First-principles data

* Pd3Mo [I4/mmm], lattice fixed to that of NbPd3: r2SCAN basal-plane resistivity scaling figure of merit (ρ0λ) 7.537 10⁻¹⁶ Ω m², c-axis resistivity–mean free path product 26.45 10⁻¹⁶ Ω m²
* fcc Al, -1.5% biaxial strain parallel to (001): PBEsol basal-plane resistivity scaling figure of merit (ρ0λ) 5.131 10⁻¹⁶ Ω m², c-axis resistivity–mean free path product 4.933 10⁻¹⁶ Ω m²
* face-centered cubic Pd, +1.5% biaxial strain parallel to (001): LDA basal-plane resistivity scaling figure of merit (ρ0λ) 4.003 10⁻¹⁶ Ω m², c-axis resistivity–mean free path product 4.130 10⁻¹⁶ Ω m²
* TaZrC2 [P-6m2], lattice fixed to that of ZrWC2: PBEsol basal-plane resistivity scaling figure of merit (ρ0λ) 10.21 10⁻¹⁶ Ω m², c-axis resistivity–mean free path product 7.949 10⁻¹⁶ Ω m²
* AgNiAl3 [P3m1]: PBEsol basal-plane resistivity scaling figure of merit (ρ0λ) 14.11 10⁻¹⁶ Ω m², c-axis resistivity–mean free path product 19.22 10⁻¹⁶ Ω m², VRH Poisson's ratio 0.256, longitudinal sound speed in the polycrystalline material 6.322 km/s, shear sound speed (polycrystalline) 3.619 km/s, Debye characteristic temperature from elastic data 482.2 K
* AlB2-type YB2 [P6/mmm]: PBEsol basal-plane resistivity scaling figure of merit (ρ0λ) 10.13 10⁻¹⁶ Ω m², c-axis resistivity–mean free path product 14.10 10⁻¹⁶ Ω m²
* rock-salt TiN [Fm-3m], ε_[111] = +1.6%, uniaxial: optB88-vdW basal-plane resistivity scaling figure of merit (ρ0λ) 6.016 10⁻¹⁶ Ω m², c-axis resistivity–mean free path product 6.363 10⁻¹⁶ Ω m², total energy per atom referenced to zero strain 2.867 meV per atom, longitudinal stress in uniaxial tension (+) or compression (−) 6.373 GPa
* rock-salt LaS, -0.8% biaxial strain parallel to (001): PBE basal-plane resistivity scaling figure of merit (ρ0λ) 11.03 10⁻¹⁶ Ω m², c-axis resistivity–mean free path product 11.38 10⁻¹⁶ Ω m², total energy per atom referenced to zero strain 2.364 meV per atom, average in-plane stress (tensile positive) -1.803 GPa